First-principles data

[r2SCAN+rVV10] C8H7CoN3O2S2(011) [P-1], top layer S, then C, from the bulk band edges: valence band maximum below the vacuum level = 5.68 eV
[HSE06] In2F3 [C2/m], (20-1) surface, ending in F over In, from the bulk band edges: valence band maximum below the vacuum level = 5.20 eV
[r2SCAN+U] Co3Cr4(PO4)6(010) [P-1], top layer O (out of CrO3), then CrO2 (out of CrO3) and P, from the bulk band edges: valence band maximum below the vacuum level = 6.92 eV
[r²SCAN] Mg2OSe [Pmmn], (010) surface, ending in Mg2OSe over Mg2OSe, from the bulk band edges: valence band maximum below the vacuum level = 4.77 eV